Calculations on CrPt6Pb intermetallic in #123 with revTPSS yield a magnetization M of 0.36 μ_B/atom.
Calculations on RhAu3Cu4 intermetallic in #139 with GGA-PBEsol yield a lattice parameter c of 13.75 Å, a mass per unit volume of 14.32 g/cc and an average nearest-neighbor distance ⟨d_NN⟩ of 2.618 Å.
With r2SCAN meta-GGA, we obtain for MoRb2OCl5 in #107 ((110)-plane biaxial strain: +2%) (remark: doubtful) a m_e* of 2.06 m₀.
With SCAN+rVV10, we obtain for carbon ditelluride (CTe2) in #167 (remark: doubtful: it includes the strain energy of another functional's geometry) a formation energy per atom of 1.21 eV per atom.
With PET-OMat-S (machine-learned potential), we obtain for ordered Na0.5Li0.5ScS2 in #156 (at 4 GPa) a cell volume per atom of 18.2 Å³ per atom.
Calculations on IrCoAl2 in P4/mmm with WC yield a N(E) within ~0.2 eV of E_F of 0.337 states/eV per atom, a Fermi velocity averaged over the Fermi surface of 3.699 10⁵ m/s, a spin polarisation of the electronic states near the Fermi level of 10.42 % and a largest atomic spin magnetic moment of 0.204 μB.
Calculations on ordered Sn0.5Si0.5O2 in #9 ([001], [010] shear strain component = +4.5%) with r2SCAN meta-GGA yield an average nearest-neighbor distance ⟨d_NN⟩ of 1.671 Å, a shortest O–X distance (X in the first shell) of 1.602 Å and a longest O–neighbour distance in the first coordination sphere of 1.643 Å.
Calculations on MoGa intermetallic in #221 with r²SCAN-L yield a N(E) within ~0.2 eV of E_F of 0.954 states/eV per atom, a Fermi velocity averaged over the Fermi surface of 5.200 10⁵ m/s and a total energy with respect to the I41/amd structure of 46.76 meV/atom.
Calculations on Mg3Y4Sn intermetallic in #166 (uniaxially strained by -2.4% along [11-20]) with WC yield a calculated bandgap of 0.00 eV.
Calculations on ordered Cd0.5Hg0.5S0.5Se0.5 in #119 with PET-OMat-S (machine-learned potential) yield a cell volume per atom of 28.4 Å³ per atom.
Calculations on ScHTeSe in Cmc21 with MACE-MPA-0+D3(BJ) (machine-learned potential) (remark: doubtful: it relaxed to a cell whose proportions differ from the given one's by over 8%) yield a wavenumber of the lowest-lying optical phonon at the Brillouin zone centre (negative if imaginary) of 46.07 1/cm.
Calculations on TiMoVO6 (titanium molybdenum vanadium oxide) in #163 with GGA-PBEsol yield a magnetization M of 0.32 μ_B/atom.
Calculations on MnFe2CoNi intermetallic in #42 (uniaxially strained by -1% along [010]) with GGA-PBEsol yield a longest Fe–neighbour distance in the first coordination sphere of 2.431 Å and a strain averaged over the two transverse directions of 0.388 %.
With TASK, we obtain for SnHf2S5Se in #156 ((0001)-plane biaxial strain: -1.5%) a hole effective mass (harmonic mean over directions) of 0.353 m₀.
With AM05, we obtain for La4Zn2Mg intermetallic in #166 a N(E) within ~0.2 eV of E_F of 1.238 states/eV per atom.
Calculations on VPd6In intermetallic in #123 with GGA-PBEsol yield a v_t (polycrystal) of 2.686 km s⁻¹ and an elastic Debye temperature θ_D of 364.4 K.